Simulation summary

r²SCAN+U gives U2(PO4)3 [Cc, #9] a shortest P–O distance of 1.52 Å and a shortest U–O distance of 2.15 Å. r²SCAN gives YPdCuGe2 [I-4m2, #119] a shortest Ge–Ge distance of 2.44 Å, a shortest Cu–Ge distance of 2.47 Å, a shortest Pd–Ge distance of 2.47 Å and a shortest Y–Ge distance of 3.15 Å. r²SCAN predicts that Mg2Au [Pnma, #62] has a shortest Mg–Au distance of 2.73 Å. r²SCAN gives SrScNpO6 [P-31c, #163] a shortest Np–O distance of 2.01 Å, a shortest Sc–O distance of 2.11 Å and a shortest Sr–O distance of 2.55 Å. r²SCAN predicts that Sc6P2S [P21/c] has a shortest Sc–S distance of 2.48 Å and a shortest Sc–P distance of 2.63 Å. r²SCAN+U predicts that Cs2UI2Cl4 [I4/mmm, #139] has a shortest U–Cl distance of 2.61 Å, a shortest U–I distance of 3.06 Å and a shortest Cs–Cl distance of 4.00 Å. r²SCAN+U gives NaTlUCl6 [P-31c, #163] a shortest U–Cl distance of 2.64 Å, a shortest Na–Cl distance of 2.81 Å and a shortest Tl–Cl distance of 3.21 Å. r²SCAN gives Ca2YSnN [P4/mmm, #123] a shortest Y–N distance of 2.41 Å, a shortest Ca–N distance of 2.42 Å and a shortest Ca–Sn distance of 3.41 Å. r²SCAN gives Y4RuRh2 [I4/mmm, #139] a shortest Y–Rh distance of 2.95 Å and a shortest Y–Ru distance of 2.95 Å. r²SCAN+rVV10 gives K2MgSnCl6 [P2_1/c, #14] a shortest Mg–Cl distance of 2.50 Å, a shortest Sn–Cl distance of 2.81 Å and a shortest K–Cl distance of 3.09 Å. r²SCAN gives Ca3AgZn [P2_1/m, #11] a shortest Zn–Zn distance of 2.49 Å, a shortest Ca–Zn distance of 3.10 Å and a shortest Ca–Ag distance of 3.12 Å. r²SCAN predicts that La4CuGa12 [Im-3m, #229] has a shortest Cu–Ga distance of 2.70 Å, a shortest Ga–Ga distance of 2.83 Å and a shortest La–Ga distance of 3.15 Å. r²SCAN+rVV10 gives Tb7FeI12 [R-3, #148] a shortest Tb–Fe distance of 2.61 Å and a shortest Tb–I distance of 3.03 Å. r²SCAN gives Ce3Rh2 [R-3, #148] a shortest Ce–Rh distance of 2.78 Å. r²SCAN+U predicts that Rb2NaCeBr6 [P2_1/c, #14] has a shortest Ce–Br distance of 2.91 Å, a shortest Na–Br distance of 2.93 Å and a shortest Rb–Br distance of 3.47 Å. r²SCAN predicts that SrYPd4In2 [P-6m2] has a shortest Pd–In distance of 2.73 Å, a shortest Y–Pd distance of 2.86 Å and a shortest Sr–Pd distance of 3.26 Å. r²SCAN gives Li2VPN4 [I-4, #82] a shortest P–N distance of 1.64 Å, a shortest V–N distance of 1.80 Å and a shortest Li–N distance of 2.10 Å. r²SCAN predicts that YNi2Sn [P6_3/mmc, #194] has a shortest Ni–Sn distance of 2.58 Å and a shortest Y–Ni distance of 2.86 Å. r²SCAN gives Ru2ZnAl3 [P4/mmm, #123] a shortest Ru–Al distance of 2.52 Å and a shortest Zn–Al distance of 2.67 Å. r²SCAN predicts that Ni5ZnSe [P4/mmm, #123] has a shortest Ni–Se distance of 2.36 Å, a shortest Ni–Ni distance of 2.50 Å and a shortest Ni–Zn distance of 2.50 Å. r²SCAN predicts that Ti2Co12P7 [P-6, #174] has a shortest Co–P distance of 2.11 Å and a shortest Ti–P distance of 2.69 Å. r²SCAN gives NpCuAs2 [P4/nmm, #129] a shortest Cu–As distance of 2.49 Å, a shortest As–As distance of 2.78 Å and a shortest Np–As distance of 3.00 Å. r²SCAN gives La2Ni4GaSi3 [P-4m2] a shortest Ni–Si distance of 2.36 Å, a shortest Ni–Ga distance of 2.42 Å and a shortest La–Ni distance of 3.13 Å. r²SCAN predicts that Sc3Al5O12 [Ia-3d] has a shortest Al–O distance of 1.75 Å and a shortest Sc–O distance of 2.22 Å. r²SCAN gives La3WC3 [Cmcm, #63] a shortest W–C distance of 1.96 Å and a shortest La–C distance of 2.62 Å. r²SCAN predicts that RhPdAl4 [C2/m, #12] has a shortest Rh–Al distance of 2.62 Å and a shortest Pd–Al distance of 2.67 Å. r²SCAN+rVV10 predicts that Na2TlCu2Cl6 [P-1] has a shortest Cu–Cl distance of 2.21 Å, a shortest Na–Cl distance of 2.73 Å and a shortest Tl–Cl distance of 3.09 Å. r²SCAN gives V8Ga [I4/mmm] a shortest V–V distance of 2.53 Å and a shortest V–Ga distance of 2.64 Å. r²SCAN predicts that La5Ir2AgIn2 [P4/mbm, #127] has a shortest La–Ir distance of 2.82 Å, a shortest Ir–In distance of 3.04 Å and a shortest La–Ag distance of 3.30 Å. r²SCAN gives Ce2ReAl3 [P6_3/mmc, #194] a shortest Al–Al distance of 2.67 Å, a shortest Re–Al distance of 2.74 Å and a shortest Ce–Al distance of 3.17 Å. r²SCAN predicts that HgBePO4 [Pna21] has a shortest P–O distance of 1.53 Å, a shortest Be–O distance of 1.60 Å and a shortest Hg–O distance of 2.41 Å. r²SCAN predicts that Ca2Cu4Zn3Al [P-4m2, #115] has a shortest Cu–Zn distance of 2.44 Å, a shortest Cu–Al distance of 2.50 Å and a shortest Ca–Cu distance of 3.11 Å.